Calculated properties

baddeleyite (ZrO₂), H-Nb pair (Hᵢ–Nb_Zr), charge +1, spin 1/2, about C1 symmetry, nucleus: Nb with 7 O at 2.05 to 2.21 Å and 1 H at 2.34 Å, part of the defect and with the most spin; HSE06 (remark: transition-metal guests' couplings missed their lab check; much of the isotropic part may be the PAW potential's error; the PAW potential put a test molecule's isotropic part far off; the orbital term is left out, and may be large); principal component of A(⁹³Nb) with the smallest absolute value -133 MHz; intermediate-magnitude principal value of the ⁹³Nb hyperfine tensor -183 MHz; ⁹³Nb principal hyperfine coupling constant of largest magnitude -464 MHz; core spin-polarization correction to the Fermi-contact hyperfine parameter a_iso of ⁹³Nb -48.9 MHz
β-Si₃N₄ in P6₃/m, hexagonal, substitutional Nb impurity at the Si site, charge -1, spin 1, about Cs symmetry, nucleus: Nb with 5 N at 1.96 to 2.60 Å, part of the defect and with the most spin; HSE06 (remark: transition-metal guests' couplings missed their lab check; much of the isotropic part may be the PAW potential's error; the PAW potential put a test molecule's isotropic part far off; the orbital term is left out, and may be large); principal component of A(⁹³Nb) with the smallest absolute value -125 MHz; intermediate-magnitude principal value of the ⁹³Nb hyperfine tensor -207 MHz; ⁹³Nb principal hyperfine coupling constant of largest magnitude -247 MHz; core spin-polarization correction to the Fermi-contact hyperfine parameter a_iso of ⁹³Nb -36.5 MHz